formula, symmetry, functional, energy of formation [eV/atom]
ordered W0.5Mo0.5Pt, "Pmmm, #47", HSE06, -0.2